At the r²SCAN level, TiSi$_2$ (Fddd) (C54 structure, axes b < a < c, in compression along [010], other stresses relaxed) shows a true compressive stress (at 12% compressive strain) of 49.3 GPa.
According to r2SCAN+rVV10, the reaction Si-CH3 + H2O → Si-OH + CH4 of one molecule with one Si-CH3 bond in amorphous hydrogenated silicon carbonitride (a-SiCN:H) containing 39 at.% hydrogen (Si$_{36}$N$_{22}$C$_{28}$H$_{54}$ model) (at one 1.87 Å bond picked as typical, with the attacked Si bonded to 1 H and 3 C, and the leaving C to 3 H and 1 Si at angles of 105°, 113° and 114° to the bond, at the transition state) (remark: the glass is a bond-switching model) has a Bader charge of the attacked Si of 2.76 e, a Bader charge of the leaving C of -0.63 e, a Bader charge of the molecule's O of -1.34 e and a Bader charge of the transferred H of 0.49 e.
At the r2SCAN-D4/SMD//B3LYP-D4 level, the Si–N bond-breaking reaction between HF and Si(NHSiH$_3$)$_2$F-NHSiH$_3$ (silicon nitride in the cluster approximation) under aqueous conditions (with 3 extra explicit water molecules and 1 M etchant, via an associative route) (remark: this method missed its lab check; in ωB97M-V/SMD it lies below a neighboring minimum, so is no barrier from that side) shows a Gibbs energy of the second transition state relative to the separated reactants (H transfer, 25 °C) of 14.1 kJ/mol.
According to r2SCAN with semicore states, an O atom (bonded to 1 In, 1 Ga and 1 Zn at 1.81 to 2.05 Å) in amorphous InGaZnO4 of low density (4.75 g/cm³) (defect-free, quenched sample 1) (remark: such values missed their lab check; a learned potential made the glass; the sign means little, as η is near 1) has a quadrupole coupling C_Q of ¹⁷O of -4.98 MHz.
At the r2SCAN+rVV10 level, Mg-doped m-HfO$_2$ (P21/c), 3.12 cat% Mg, with 1.56% compensating O vacancies (epitaxial constraint: polar phase (111), biaxial strain -3%, orientation of lowest energy for this phase, 1 SQS, Hf$_{31}$MgO$_{63}$) (remark: the monoclinic phase is strongly distorted) shows a mean Bader charge of Mg of 1.76 e, a mean Bader charge of Hf of 2.72 e and a mean Bader charge of O of -1.37 e.
At the r²SCAN level, the four-layer ABC-stacked (cubic) inclusion on (0001) in ZnS (P6$_3$mc) (two-interface total) (remark: not checked against measurements) shows a fault energy of -26.0 mJ/m² and a fault energy before relaxation of -25.2 mJ/m².
At the PBEsol ΔSCF on r2SCAN+rVV10 geometries level, a surface O atom (bonded to 2 Zr, and to Mo of the adsorbate; 0.2 Å above the adsorbate-free surface's top heavy atom) beside the adsorbed product of the step MoO2Cl2 → MoO2Cl* + Cl* on bare m-ZrO$_2$($\bar{1}$11) surface (adsorbate coverage of 0.75 per nm²) (remark: its lab check passed, but had no case like this; the product may have lower forms) shows a core-level O 1s binding energy (from the vacuum level of the adsorbate-free surface, calibrated to one measured line) of 536.29 eV and a core-level O 1s binding-energy shift (relative to the substrate's own line) of 0.95 eV.
According to harmonic transition-state theory on RPBE//rev-vdW-DF2, decomposition of adsorbed RhO(CH$_2$CHCH$_2$) to adsorbed RhO and adsorbed CH$_2$CHCH$_2$ on the Rh(211) surface has a log10 of the forward rate constant in s⁻¹ (200 °C) of 11.6, a log10 of the forward rate constant in s⁻¹ (300 °C) of 11.9, a log10 of the forward rate constant in s⁻¹ (400 °C) of 12.0 and a log10 of the backward rate constant in s⁻¹ (300 °C, per site at unit coverages) of 5.9.
According to r2SCAN+rVV10, the reaction [C2H5O]* + Mo(cht)(CO)3 → [C2H5O]Mo(cht)(CO)2* + CO (Mo(cht)(CO)3 = tricarbonyl(cycloheptatriene)molybdenum) at a full inhibitor layer of ethanol (bound by EtOH + OH* → C2H5O* + H2O; 5.4 per nm²) on amorphous Al2O3 with 7.2 OH per nm² (1.11 nm² cell) (remark: not checked against measurements; one patch of a glass that a learned potential made; the slab has a lower form) has a reaction energy (from the separated reactants to the adsorbed products) of 1.24 eV.
At the r2SCAN ΔSCF on r2SCAN+rVV10 geometries level, an O atom (in HO2; bonded to O, and to 2 Hf of the surface) of reacted H2O2 (split into HO2 (on Hf) and H (on O)) on bare m-HfO$_2$($\bar{1}$11) surface (adsorbate coverage of 0.76 per nm²) (remark: its lab check passed, but had no case like this; other products may be lower) shows an initial-state part of the O 1s shift (relative to the substrate's own line) of 1.35 eV.
According to r2SCAN+rVV10, a 5-atom Mn cluster on bare TiN(100) (lowest heaped or upright form) has a shortest Mn-Mn distance within the cluster of 2.62 Å, a shortest distance to a surface N atom of 1.98 Å, a net Bader charge on the cluster of 0.52 e, a net Hirshfeld spin moment on the cluster of 12.6 μB and an adhesion energy against the free cluster frozen in this shape (positive if bound) of 7.26 eV.
At the B2GP-PLYP-D3(BJ)//ωB97X-D3(BJ) level, the gas-phase dissociative electron attachment e⁻ + TaCl5(NHMe2) → TaCl4(NHMe2) + Cl⁻ (remark: not checked against measurements) shows a thermochemical threshold energy at 0 K of 0.28 eV.
At the r2SCAN+rVV10 level, the reaction Mg (adatom) + In (top layer) → Mg (top layer) + In (adatom) (an adatom's exchange into the top layer) on clean InN(11$\bar{2}$0) surface (slab model with a 1.40 nm² lateral cell) (remark: not checked against measurements) shows a reaction energy of -1.17 eV.
At the harmonic transition-state theory on rev-vdW-DF2 level, SiCl$_3$I(ads) → SiCl$_3$(ads) + I(ads) on TiSi(210) (Si termination, b < c < a setting) (remark: this method missed its lab check on barriers) shows a log10 of the forward rate constant in s⁻¹ (200 °C) of 10.5, a log10 of the forward rate constant in s⁻¹ (300 °C) of 10.9, a log10 of the forward rate constant in s⁻¹ (400 °C) of 11.1, a log10 of the backward rate constant in s⁻¹ (300 °C, per site at unit coverages) of -4.5 and a log10 of the reaction probability per collision from the gas (300 °C) of 0.0.
At the PBEsol + Landauer transport level, the asymmetric 33.6° grain boundary (-2 -13 5)/(-3 -3 2) (Σ33) in CsCl-type RhAl (remark: the same calculation in r2SCAN missed its lab check on pure metals' clean boundaries; a form of nearly equal energy has another resistance) shows a specific resistance of 3.50 fΩ m², a mean electron reflection probability (incident from the (-2 -13 5) grain) of 61.6 %, a mean electron reflection probability (incident from the (-3 -3 2) grain) of 59.8 % and a Landauer conductance per area of 0.1735 ×10¹⁵ S/m².
According to PBEsol (partly with r2SCAN force constants) + T-matrix and Boltzmann transport, Cr on B's site in cubic BAs (F-43m) (neutral, 3 unpaired electrons, 1e20 defects/cm³) (remark: the same calculation in r2SCAN missed its lab check; leaves out scattering by the defect's spin or reorientation; from a small supercell, whose images affect the defect strongly; rough, as an atom is too loosely held to be harmonic) has a mean phonon-defect scattering rate (1.5 THz) of 49 ns⁻¹, a mean phonon-defect scattering rate (2 THz) of 30 ns⁻¹, a mean phonon-defect scattering rate (3 THz) of 120 ns⁻¹, a mean phonon-defect scattering rate (4 THz) of 150 ns⁻¹, a mean phonon-defect scattering rate (6 THz) of 81 ns⁻¹ and a mean phonon-defect scattering rate (8 THz) of 68 ns⁻¹.
At the r2SCAN+rVV10 level, an Al atom (in CH3AlCl; bonded to C and Cl, and to 2 Ru of the surface) of reacted AlMeCl2 (split into CH3AlCl (on Ru) and Cl (on Al and Ru)) on pristine RuAl (110) facet (adsorbate coverage of 1.00 per nm²) (remark: other products may be lower) shows a bond length Al-C of 1.95 Å, a bond length Al-Cl of 2.26 Å, a shortest bond length Al-Ru (to the surface) of 2.44 Å, a longest bond length Al-Ru (to the surface) of 2.65 Å and a height above the adsorbate-free surface's top heavy atom of 2.1 Å.
According to optB88-vdW//rev-vdW-DF2, CCCCC(ads) → CCCC(ads) + C(ads) on Si-terminated CoSi$_2$(111) (remark: not checked against measurements; the surface itself rearranges) has a reaction energy (each species adsorbed separately) of 1.10 eV.
According to r2SCAN+rVV10, a self-standing TiO$_2$(001) film of 6 cationic layers derived from the bulk brookite structure (indices for (a, b, c) = (9.2, 5.4, 5.1) Å, 2 NH$_3$(ads) per 50 Å² on each side) (remark: the same calculation in HSE06 missed its lab check; sensitive to the arrangement of H; the k-mesh can miss a band edge) has an ionisation energy (from the bulk band edge, mean of both faces) of 6.16 eV.
At the rev-vdW-DF2//r2SCAN+rVV10 level, the reaction GaCH3(g) + NH2* → NH(GaH(CH3))* (insertion in a surface bond) at a surface Al atom on otherwise H-terminated AlN(0001) (H on 3 of every 4 surface atoms, including a neighbouring Al, 1.00 nm² slab cell) (remark: not checked against measurements; an electron probably moves on adsorption; the surface has already gained unpaired spins; the surface rearranged as it relaxed) shows an adsorption energy before reaction (negative if bound) of -0.65 eV.
At the LAK on r2SCAN geometries level, an O atom (bonded to 4 In; 4.00 Å from the defect) at an O vacancy holding one H (charge +1; as H on metal; the missing O was bonded to 3 In; nearest metals In at 1.6 Å, In at 2.2 Å, In at 2.4 Å, In at 3.1 Å and In at 3.8 Å) in amorphous In2O3 (remark: such values missed their lab check; a learned potential made the glass; includes a lasting rearrangement of the glass) shows a quadrupole coupling C_Q of ¹⁷O of -1.94 MHz.
At the PBE0-D3(BJ)//ωB97X-D3(BJ) level, the electron-impact fragmentation of RuF₃Cl gas into the cation RuF₂Cl⁺ and the atomic anion F⁻ (remark: not checked against measurements; a ground state's spin is unsure) shows a thermochemical threshold energy at 0 K of 10.11 eV.
According to GGA-PBEsol, wurtzite Al$_{0.75}$Sc$_{0.25}$N containing 12.5 at.% boron relative to total cations (fully relaxed, one Al$_{30}$Sc$_{12}$B$_6$N$_{48}$ SQS, uniform switching through the layered hexagonal (P6_3/mmc) structure) (remark: the same calculation in r2SCAN+rVV10 missed its lab check; real films switch at far lower fields) has an intrinsic coercive field from the path's steepest slope (forward) of 15.7 MV/cm and an intrinsic coercive field from the path's steepest slope (backward) of 18.1 MV/cm.
According to LAK on r2SCAN geometries, an O atom (neighbours Zn at 1.85 Å (which has 3 O), In at 2.07 Å (4 O), In at 2.17 Å (6 O); 3.17 Å from the defect) at an O vacancy (charge +1; the missing O was bonded to 1 In, 1 Ga and 1 Zn; nearest metals Ga at 1.6 Å, In at 2.3 Å, Zn at 2.6 Å, Ga at 3.4 Å and Zn at 3.5 Å) in amorphous In-Ga-Zn oxide (In:Ga:Zn = 2:1:1) (remark: a learned potential made the glass; this form is never the stable one in HSE06) has a net s spin on the atom (in its PAW sphere) of 0.004 electrons and a net p spin on the atom (in its PAW sphere) of 0.068 electrons.
At the RPBE//rev-vdW-DF2 level, Si$_2$H$_6$* + Br* → SiH$_3$SiH$_2$* + HBr* on the Si-terminated (10$\bar{1}$1) surface of hexagonal MoSi$_2$ (remark: not checked against measurements; the surface itself rearranges; a bond is so stretched that an adsorbate may be little more than its pieces) shows a reaction energy (each species adsorbed separately) of 0.64 eV.
At the ωB97M-V//ωB97X-D3(BJ) level, the gas-phase dissociative electron attachment e⁻ + ZnCpEt → ZnCp⁻ + C2H5 (remark: not checked against measurements) shows a thermochemical threshold energy at 0 K of 1.01 eV.
According to r²SCAN, the point defect Si$_{\mathrm{La}}$ in cubic La$_2$O$_3$ (Ia$\bar{3}$) (Wyckoff position 24d, coordinated by 6 O at an average distance of 2.45 Å) (remark: this charge state isn't settled) has a distance from the Si atom to its nearest neighbour, O (charge +1) of 1.68 Å, a displacement of the Si atom from the lattice site (charge +1) of 0.38 Å, a distance from the Si atom to its nearest neighbour, O (charge -1) of 1.75 Å and a displacement of the Si atom from the lattice site (charge -1) of 0.71 Å.
According to HSE06 (relaxed in HSE06), F on O's site in amorphous In-Ga-Zn oxide (In:Ga:Zn = 3:1:2) (at an O site originally bonded to Zn at 1.96 Å, Zn at 2.05 Å, In at 2.11 Å, In at 2.31 Å) (remark: a learned potential made the glass; not checked against measurements; one site in one model) has a reaction energy of filling the O vacancy (negative if favourable) (from ½F2, charge 0 when empty and +1 when filled, Fermi level at the conduction band minimum) of -4.74 eV and a reaction energy of filling the O vacancy (negative if favourable) (from ½F2, charge +2 when empty and +1 when filled, Fermi level at the conduction band minimum) of -4.20 eV.
According to binary-encounter-Bethe (BEB) theory on Hartree-Fock orbitals with an ωB97M-V threshold, gaseous GeMe3(OSiMe3) (name: trimethyl(trimethylsiloxy)germane) (remark: not checked against measurements) has a peak total electron-impact ionization cross section of 24.8 Å² and an electron energy at the peak of the ionization cross section of 74 eV.
According to HSE06 ΔSCF on r2SCAN+rVV10 geometries, a Br atom (in Br3Hf; bonded to Hf; one of 2 alike) of reacted HfBr4 (split into Br3Hf (on O and Si) and Br (on Si)) on surface of dried amorphous SiO$_2$, with exposed Si atoms under strain and 1.4 free OH per square nanometre (adsorbate coverage of 0.69 per nm²) (remark: not checked against measurements; one small patch, and a learned potential made the glass; the surface is metastable, as it has a lower form; other products may be lower) has a core-level Br 3d5/2 binding-energy shift (relative to Br bonded to Hf in gaseous HfBr4) of -1.68 eV.
At the ωB97M-V//ωB97X-D3(BJ) level, gaseous RuO2F⁺ (triplet, cation of: fluorodioxoruthenium) (remark: the singlet is spin-contaminated, so the true gap may differ much; a ground state's spin is unsure) shows an electronic energy of the singlet relative to the triplet of 0.05 eV.
According to PBEsol at r2SCAN's lattice, the (V$_{\mathrm{O}}$ + N$_{\mathrm{O}}$) complex in ZnO (charge -1, Cs symmetry, local vibrational mode: the highest of 3) (remark: its lab check passed, but had no case like this) has a harmonic wavenumber of 620 cm-1.